Q: What does r²SCAN+rVV10 give for K2Cu2SnTe4 in Ibam?
A: The net magnetic moment μ is 0.00 μ_B/atom.

Task: estimate the PBEsol result for SrCu2O2 in I41/amd.
Answer: calculated lowest direct bandgap 1.73 eV
In the lab, SrCu2O2 (I41/amd) shows a band gap of 3.3 eV (298 K).

Task: estimate the a calculation of effective masses (r²SCAN on HSE06's structure, without spin-orbit coupling) result for Be4TeO7 in F-43m.
Answer: minimum energy spacing between the highest and second-highest valence bands near the band edge 0.00 eV, mh* along the lightest direction 2.57 mₑ, effective hole mass mh* along the direction of largest mass 2.57 mₑ, abs(Ev↑ − Ev↓) 0.00 eV and splitting between the top two valence bands at the VBM 0.00 eV

Task: estimate the PBEsol result for Sr3AgSn3 in C2/m.
Answer: K0 41 GPa